* Hf2MnZn (P4/mmm, No. 123): r²SCAN electron occupation of the 5d subshell per hafnium atom 3.3, occupied Hf 5d band center relative to the Fermi level -2.01 eV, electron occupation of the 3d subshell per manganese atom 5.7, occupied Mn 3d band center relative to the Fermi level -2.42 eV, electron occupation of the 3d subshell per zinc atom 9.9, occupied Zn 3d band center relative to the Fermi level -7.36 eV
* CeThS4 (P4/mmm, No. 123): r2SCAN + SOC spin splitting of the valence band 0.00 meV, linear-in-k valence-band spin-splitting parameter 0.00 eV Å, spin splitting ΔCB 0.00 meV, SOC-induced spin-splitting parameter α (conduction band) 0.00 eV Å